First-principles data

We ran r²SCAN on Ti5NbSb2 (P-4m2) and found that its titanium 3d density of states at the Fermi energy per eV per titanium atom is 0.77, its niobium 4d density of states at the Fermi energy per eV per niobium atom is 0.67, its antimony 5s density of states at the Fermi energy per eV per antimony atom is 0.006 and its antimony 5p density of states at the Fermi energy per eV per antimony atom is 0.077.
We ran r²SCAN on Tm9Fe10Ge10 (Immm) and found that its thulium 5d density of states at the Fermi energy per eV per thulium atom is 0.44, its iron 3d density of states at the Fermi energy per eV per iron atom is 0.70, its germanium 4s density of states at the Fermi energy per eV per germanium atom is 0.013 and its germanium 4p density of states at the Fermi energy per eV per germanium atom is 0.17.
We ran r²SCAN on Sr2ZrNbO6 (Fm-3m) and found that its strontium 4d density of states at the Fermi energy per eV per strontium atom is 0.057, its zirconium 4d density of states at the Fermi energy per eV per zirconium atom is 0.58, its niobium 4d density of states at the Fermi energy per eV per niobium atom is 1.26 and its oxygen 2p density of states at the Fermi energy per eV per oxygen atom is 0.034.
When Sc2NiAg (P4/mmm) is calculated with r²SCAN, the scandium 3d density of states at the Fermi energy per eV per scandium atom is 0.77, the nickel 3d density of states at the Fermi energy per eV per nickel atom is 0.49 and the silver 4d density of states at the Fermi energy per eV per silver atom is 0.065.
When Ag3Te2 (P-421m) is calculated with r²SCAN+rVV10, the silver 4d density of states at the Fermi energy per eV per silver atom is 0.26, the tellurium 5s density of states at the Fermi energy per eV per tellurium atom is 0.010 and the tellurium 5p density of states at the Fermi energy per eV per tellurium atom is 1.38.
We ran r²SCAN on Mn3FeNi12 (P4/mmm) and found that its manganese 3d density of states at the Fermi energy per eV per manganese atom is 0.14, its iron 3d density of states at the Fermi energy per eV per iron atom is 0.13 and its nickel 3d density of states at the Fermi energy per eV per nickel atom is 0.38.
We ran r²SCAN on Ti5N3H2 (R-3m) and found that its titanium 3d density of states at the Fermi energy per eV per titanium atom is 0.83, its nitrogen 2p density of states at the Fermi energy per eV per nitrogen atom is 0.12 and its hydrogen 1s density of states at the Fermi energy per eV per hydrogen atom is 0.006.
We ran r²SCAN+rVV10 on Y6BiSe5 (C2/m) and found that its yttrium 4d density of states at the Fermi energy per eV per yttrium atom is 0.70, its bismuth 6s density of states at the Fermi energy per eV per bismuth atom is 0.005, its bismuth 6p density of states at the Fermi energy per eV per bismuth atom is 0.16 and its selenium 4p density of states at the Fermi energy per eV per selenium atom is 0.063.
We ran r²SCAN on Sr3Sn2N2 (I4/mmm) and found that its strontium 4d density of states at the Fermi energy per eV per strontium atom is 0.23, its tin 5s density of states at the Fermi energy per eV per tin atom is 0.029, its tin 5p density of states at the Fermi energy per eV per tin atom is 0.41 and its nitrogen 2p density of states at the Fermi energy per eV per nitrogen atom is 0.28.
When YZrPt (Pnma) is calculated with r²SCAN, the yttrium 4d density of states at the Fermi energy per eV per yttrium atom is 0.83, the zirconium 4d density of states at the Fermi energy per eV per zirconium atom is 0.89 and the platinum 5d density of states at the Fermi energy per eV per platinum atom is 0.16.
We ran r²SCAN+rVV10 on La6Sn2AsTe3 (C2/m) and found that its lanthanum 5d density of states at the Fermi energy per eV per lanthanum atom is 0.34, its lanthanum 4f density of states at the Fermi energy per eV per lanthanum atom is 0.048, its tin 5s density of states at the Fermi energy per eV per tin atom is 0.001, its tin 5p density of states at the Fermi energy per eV per tin atom is 0.14, its arsenic 4s density of states at the Fermi energy per eV per arsenic atom is 0.001 and its arsenic 4p density of states at the Fermi energy per eV per arsenic atom is 0.038.
When U2Ta3Ge4 (Pnma) is calculated with r²SCAN, the uranium 6d density of states at the Fermi energy per eV per uranium atom is 0.24, the uranium 5f density of states at the Fermi energy per eV per uranium atom is 1.60, the tantalum 5d density of states at the Fermi energy per eV per tantalum atom is 0.42, the germanium 4s density of states at the Fermi energy per eV per germanium atom is 0.007 and the germanium 4p density of states at the Fermi energy per eV per germanium atom is 0.079.